Calculated properties

| compound | symmetry | functional | formation enthalpy [eV per atom] |
|---|---|---|---|
| Ti5Ta2Mo5 | C2/m | r2SCAN | -0.06 |
| O2Rb2Sn | P-1, triclinic | r2SCAN | -1.52 |
| AuGaOY4 | Cmcm, orthorhombic | r2SCAN | -1.39 |
| AlMnRu2 | P4/mmm, tetragonal | r2SCAN | -0.45 |
| Co4GeY | Cmmm, orthorhombic | r2SCAN | -0.23 |
| Ba2AmWO6 | C2/m | r2SCAN+U | -2.95 |
| Al4RhZn | I41/amd, tetragonal | r2SCAN | -0.41 |
| Ca2Ga2Zn15 | R-3m, rhombohedral | r2SCAN | -0.21 |
| AgF8Na2Zn | P-1, triclinic | r2SCAN | -2.07 |
| CTA (AsCsO5Ti) | - | r2SCAN | -2.34 |
| Y2Nb2C3 | C2/m | r2SCAN | -0.58 |
| CaBiO3 | P21/c | r2SCAN | -2.00 |
| AgCu7 | C2/m, monoclinic | r2SCAN | 0.06 |
| CoMgNiTi | F-43m, cubic | r2SCAN | -0.22 |
| Ga3Ir4La2Sc | P-4m2, tetragonal | r2SCAN | -0.86 |
| Sb5Sr3 | P-1, triclinic | r2SCAN+rVV10 | -0.84 |
| SrCu3P2 | C2/m | r2SCAN | -0.56 |
| Cs2NaCrH6 | P-3m1 | r2SCAN | -0.29 |
| CIn2OZr4 | P-3m1, trigonal | r2SCAN | -1.15 |
| ClEuO3Te | Pnma, orthorhombic | r2SCAN | -2.03 |
| AsC2Ta4Zn | P-6m2, hexagonal | r2SCAN | -0.53 |
| KAgSc2Br8 | P2/m | r2SCAN+rVV10 | -1.64 |
| MgAu5In2 | I4/mmm | r2SCAN | -0.23 |
| CoInY3 | P-1, triclinic | r2SCAN | -0.27 |
| MoTe6Ti2 | C2/m, monoclinic | r2SCAN+rVV10 | -0.59 |
| AgSn4Sr2Zn3 | P-4m2, tetragonal | r2SCAN | -0.39 |
| RuSc2Y | Immm, orthorhombic | r2SCAN | -0.30 |
| Ag2Ga2Al3 | P-1 | r2SCAN | 0.08 |
| Br6GaLiRb2 | Fm-3m, cubic | r2SCAN+rVV10 | -1.51 |
| BiPtTi | R-3m, rhombohedral | r2SCAN+rVV10 | -0.58 |
| Ga2Ti3V | P-3m1, trigonal | r2SCAN | -0.45 |
| NbRh | P2/m, monoclinic | r2SCAN | -0.43 |